Relaxed structures from a DFT study of Si on Zr's site next to a vacancy of O in ZrO2 (P21/c); on the O site with 3 Zr at a mean 2.09 Å

They can include metastable forms, forms that only their symmetry keeps from distorting, and reference structures, such as a clean host or a free molecule. Many lattices were held, and may come from another functional. Learned potentials proposed many of the starting structures, and made any amorphous part.

A supercell with the defect (95 O, 1 Si and 47 Zr atoms, charge +1, net moment 1 μB), relaxed in HSE06:
143
Lattice="-4.2917 -10.4497 -5.2508 4.2917 -10.4497 5.2508 -11.1685 5.2249 5.2802" pbc="T T T"
Zr -3.384 -10.309 -3.756
O -4.934 -9.109 -2.82
O -4.502 -6.551 -2.482
O -4.521 -11.784 -2.429
O -2.616 -9.555 -1.861
O -7.742 -9.495 -1.877
O -2.579 -4.264 -1.875
O -2.606 -14.777 -1.847
Zr -6.072 -10.666 -1.502
Zr -6.058 -5.435 -1.502
Zr -3.81 -13.297 -1.08
Zr -8.96 -8.053 -1.095
Zr -3.804 -8.073 -1.122
O -2.105 -17.439 -0.811
O -2.105 -12.17 -0.779
O -12.475 -6.915 -0.755
O -7.27 -6.903 -0.761
O -2.114 -6.917 -0.78
O -7.273 -12.12 -0.747
O -0.304 -20.035 -0.344
O -5.342 -3.93 -0.153
O -5.373 -14.428 -0.105
O -0.208 -14.443 -0.13
O -10.523 -9.167 -0.118
O -5.358 -9.167 -0.135
O -0.224 -9.188 -0.14
O -10.552 -3.957 -0.114
O -0.243 -4.019 -0.105
O -10.101 -6.501 0.125
O -4.928 -11.724 0.166
O -4.934 -6.482 0.151
O -3.007 -3.501 0.724
O -3.031 -13.987 0.792
O -8.177 -8.752 0.774
O -3.015 -8.757 0.769
O -13.458 -3.532 0.761
O -8.189 -3.535 0.764
Zr -1.388 -18.065 1.12
Zr -6.491 -12.822 1.124
Zr -1.341 -12.847 1.107
Zr -11.639 -7.627 1.111
Zr -6.495 -7.602 1.122
Zr -1.332 -7.62 1.101
Zr -11.696 -2.402 1.093
Zr -6.506 -2.381 1.098
Zr -1.31 -2.388 1.166
Zr 0.916 -10.244 1.447
Zr -4.26 -15.456 1.533
Zr 0.893 -15.468 1.519
Zr -9.399 -10.216 1.542
Zr -4.237 -10.217 1.535
Zr -9.411 -4.999 1.528
Zr -4.225 -4.977 1.51
Zr 0.906 -5.031 1.529
Zr -4.249 0.205 1.532
O -2.553 -16.616 1.848
O -2.519 -11.349 1.848
O -2.536 -6.136 1.843
O -7.711 -0.9 1.837
O -7.704 -11.357 1.871
O -7.717 -6.152 1.877
O -12.83 -6.148 1.877
O -2.563 -0.939 1.891
O -5.816 -14.333 2.511
O -0.646 -14.328 2.502
O -10.968 -9.085 2.521
O -5.797 -9.103 2.514
O -0.522 -9.12 2.519
O -10.982 -3.87 2.503
O -5.793 -3.875 2.466
O -0.64 -3.888 2.523
O -5.806 1.345 2.499
O -5.372 -17.01 2.741
O -0.167 -11.789 2.742
O -5.368 -1.329 2.744
O -5.36 -11.781 2.777
O -10.5 -11.69 2.79
O -10.501 -6.554 2.769
O -0.213 -6.581 2.755
O -5.376 -6.55 2.809
O -10.542 -1.313 2.766
O 1.948 -9.755 3.259
O -8.615 -14.772 3.41
O -3.472 -14.765 3.396
O -8.604 -9.492 3.423
O -3.444 -9.507 3.403
O -8.62 -4.281 3.37
O -3.439 -4.274 3.368
O -8.636 0.919 3.419
Zr -6.943 -15.913 3.735
Zr -12.076 -10.682 3.748
Zr -1.768 -10.68 3.733
Zr -12.085 -5.454 3.743
Zr -1.773 -5.454 3.729
Zr -6.942 -5.429 3.744
Zr -6.945 -0.199 3.725
Zr -6.934 -10.671 3.753
Zr -12.087 -0.231 3.759
Si 3.176 -10.679 3.892
Zr -9.857 -13.313 4.108
Zr 0.507 -13.257 4.137
Zr 0.494 -8.076 4.149
Zr -9.832 -2.827 4.144
Zr -4.667 -2.818 4.123
Zr -4.689 -13.289 4.157
Zr -9.836 -8.051 4.167
Zr -4.691 -8.062 4.18
Zr -9.875 2.39 4.262
O -8.16 -12.175 4.459
O -2.977 -12.147 4.464
O 2.287 -11.959 4.518
O -3 -6.893 4.5
O -8.147 -1.687 4.457
O -8.19 -6.829 4.577
O -1.079 -9.186 5.114
O -6.212 -3.939 5.066
O -6.266 -9.165 5.156
O -10.985 -11.812 5.409
O -5.831 -11.723 5.399
O -0.629 -11.724 5.367
O -10.948 -6.51 5.394
O -0.604 -6.543 5.358
O -10.936 -1.311 5.408
O -5.792 -1.254 5.378
O -5.838 -6.495 5.515
O -10.801 3.716 5.617
O -3.895 -8.765 6.025
O 1.28 -8.819 5.955
O -8.998 -3.609 5.991
O -3.874 -3.539 5.998
O -9.015 1.62 6.022
O -9.081 -8.716 6.075
Zr -7.346 -2.355 6.337
Zr -7.427 -7.57 6.426
Zr -2.218 -7.614 6.359
Zr -5.123 -10.204 6.803
Zr -5.109 -4.916 6.768
O -8.576 -11.354 7.105
O -3.467 -6.181 7.141
O -8.58 -0.948 7.132
O -6.507 -3.678 7.643
O -6.637 -8.984 7.801
O -6.903 -6.272 8.149
